Simulation summary

| Formula | Space group | System | Method | Calculated VBM–CBM gap [eV] |
|---|---|---|---|---|
| LiScF4 | R-3m | - | GW (G0W0 from PBE) | 10.4 |
| WPCl | - | 2D sheet, biaxially strained in plane by +1% | HSE06@PBE | 1.5 |